{"compound": "N2H4(ads) → NH2NH(ads) + H(ads) on Mo(110) at a NH precoverage of 12.5 nm⁻²", "system": "surface cell area 1.12 nm²", "method": "rev-vdW-DF2", "remark": "this method missed its lab check on clean surfaces' barriers; the barrier may be too high, as the path starts above the reactants' lowest state", "barrier height from the adsorbed reactant to the transition state [eV]": 0.99, "reverse activation energy relative to the separately adsorbed products [eV]": 1.52, "change in transition-state energy from the clean surface, with both energies relative to the gas [eV]": 1.41}
{"compound": "dissociation of adsorbed Ta(N(CH3)2)3 into adsorbed Ta(N(CH3)2)2 and N(CH3)2 on Si-terminated TaSi2(10-12)", "method": "optB88-vdW//rev-vdW-DF2", "remark": "the same calculation in rev-vdW-DF2 missed its lab check; the barrier may be too low, as DFT didn't follow the whole path", "barrier height from the adsorbed reactant to the transition state [eV]": 0.45}
{"compound": "CH3OH* → CH2OH* + H* on Ru(10-15)", "method": "r2SCAN+rVV10//rev-vdW-DF2", "remark": "the same calculation in rev-vdW-DF2 missed its lab check", "barrier height from the adsorbed reactant to the transition state [eV]": 0.39, "saddle-point energy with respect to the gaseous reactant [eV]": -0.81}
{"compound": "reaction WCp2* → W(Cp)* + (Cp)* on W(110)", "method": "optB88-vdW//rev-vdW-DF2", "remark": "the same calculation in rev-vdW-DF2 missed its lab check", "barrier height from the adsorbed reactant to the transition state [eV]": 0.75}
{"compound": "the reaction MoH(NH3)Cp2* → MoHCp2* + NH3* on Mo/N-terminated β-Mo2N(001)", "method": "rev-vdW-DF2", "remark": "this method missed its lab check", "barrier height from the adsorbed reactant to the transition state [eV]": 0.61}
{"compound": "the reaction OH* → H* + O* on Ru/Si-terminated CsCl-type RuSi(110)", "method": "rev-vdW-DF2", "remark": "this method missed its lab check", "barrier height from the adsorbed reactant to the transition state [eV]": 1.17}
{"compound": "CH3CH2CH2CH3* → CH3CH2CH2CH2* + H* on Rh(211)", "method": "RPBE//rev-vdW-DF2", "remark": "the reactant is unbound in this method, so this means little", "barrier height from the adsorbed reactant to the transition state [eV]": 0.77}
{"compound": "elementary step CH3CHCH2* → CH3CHCH* + H* at the Al/Sc-terminated (111) surface of Al3Sc", "method": "r2SCAN+rVV10//rev-vdW-DF2", "remark": "the same calculation in rev-vdW-DF2 missed its lab check", "barrier height from the adsorbed reactant to the transition state [eV]": 0.97, "saddle-point energy with respect to the gaseous reactant [eV]": -0.03}